compound & space group & case & functional & remark & result \\
\hline
Ag₂GeS₃ & Cc & +0.5% biaxial strain in the (010) plane & GGA-PBEsol & - & energy relative to the unstrained cell 0.280 meV/atom; mean in-plane stress, positive in tension 0.419 GPa \\
In₂SbGaAlAs₅ & Cm & +4.5% uniaxial strain along [001], other dimensions held & GGA-PBEsol & - & energy relative to the unstrained cell 13.54 meV/atom; uniaxial stress, positive in tension 3.598 GPa \\
MnTiBa₂Se₆ & P-3m1 & +2.25% biaxial strain in the (0001) plane & SevenNet-l3i5 (machine-learned potential) & not the ground state & energy relative to the unstrained cell 5.206 meV/atom; mean in-plane stress, positive in tension 1.360 GPa \\
anti-NiAs-type niobium nitride & - & +1% biaxial strain in the (11-20) plane, other dimensions held & PET-OMat-S (machine-learned potential) & - & energy relative to the unstrained cell 5.125 meV/atom; mean in-plane stress, positive in tension 7.366 GPa \\
K3Ta2BiO9 & P-3m1 & +2.25% biaxial strain in the (0001) plane, other dimensions held & r²SCAN & doubtful: two programs disagree under PBEsol & energy relative to the unstrained cell 16.37 meV/atom \\
wurtzite cadmium selenide & - & -1% biaxial strain in the (0001) plane & PET-OMat-S (machine-learned potential) & - & energy relative to the unstrained cell 1.514 meV/atom; mean in-plane stress, positive in tension -0.813 GPa \\
clinosafflorite (cobalt diarsenide) & - & -0.5% uniaxial strain along [010] & PET-OMat-S (machine-learned potential) & - & energy relative to the unstrained cell 0.353 meV/atom; uniaxial stress, positive in tension -1.372 GPa \\
ordered SrS₀.₅Se₀.₅ & P4/mmm & -1.5% biaxial strain in the (110) plane & GGA-PBEsol & - & energy relative to the unstrained cell 5.429 meV/atom; mean in-plane stress, positive in tension -2.089 GPa \\